DFT results

crystal & space group & case & theory & remark & result \\
\hline
Nb3VAu2 & Amm2 & - & TPSS & doubtful: it includes the strain energy of another functional's geometry & excess enthalpy over a mechanical mixture of Fmmm Nb2Au and Fmmm V2Au 18.97 meV/atom \\
V5Se2S2 & C2/m & - & PET-OMat-S (machine-learned potential) & - & Hill shear modulus 66.99 GPa; modulus of elasticity (Hill average) 165.1 GPa; Hill-averaged Poisson ratio 0.233; polycrystalline longitudinal sound velocity 5.736 km/s; polycrystalline transverse sound velocity 3.386 km/s; Θ_D (elastic) 452.3 K \\
MgRh4Ge6 & I-42m & neutral N interstitial, 33-atom cell & DFT-PBEsol & - & N(E) within ~0.4 eV of E_F 0.238 states/eV per atom \\
LaPbO2Cl & P21/m & Ba substituting for La, 1 in 6 & DFT-HSE06 & doubtful: it includes the strain energy of another functional's geometry & substitutional energy 3.80 eV \\
In2GaAlSe6 & C2/c & (001) slab, 5.3 Å film & DFT-r2SCAN & - & computed minimum direct energy gap 1.907 eV \\
Ta2PtAl3 & P63/mmc & (10-10) slab, 8.9 Å film & SOGGA & - & N(E) within ~0.2 eV of E_F 0.669 states/eV per atom \\
LiPoO2Br & P21/m & (010) slab, 8.2 Å film & DFT-HSE06 & - & computed bandgap 3.86 eV \\
CdPbAsSb & I212121 & - & AM05 & - & N(E) within ~0.4 eV of E_F 0.188 states/eV per atom \\
InAlPSb & Cc & (010) slab, 17.0 Å film & DFT (LDA) & - & ionization potential (IP) 5.12 eV \\
Ca2MnI6 & P-31m & isolated sheet, 2 layers & SOGGA & - & ionization potential (IP) 5.88 eV \\
Au2Ag3Zn6 & C2/m & - & DFT (LDA) & doubtful & N(E) within ~0.4 eV of E_F 0.302 states/eV per atom \\
Mg3TiRh4 & R-3m & - & DFT-PBEsol & - & heat of formation -0.61 eV atom⁻¹ \\
Ta2NiRh3 & C2 & - & DFT-r2SCAN & - & mean atomic volume 14.7 Å3/atom \\
Sc4Zr5 & I4/mmm & (100) slab, 9.5 Å film & DFT-r2SCAN & - & vacuum work function 3.17 eV \\
In2B4SbAs5 & Cm & - & BEEF-vdW & - & N(E) within ~0.4 eV of E_F 0.280 states/eV per atom \\
Ag2GeTe3 & Cmc21 & - & PET-OMat-S+D3(BJ) (machine-learned potential) & - & mean atomic volume 30.7 Å3/atom \\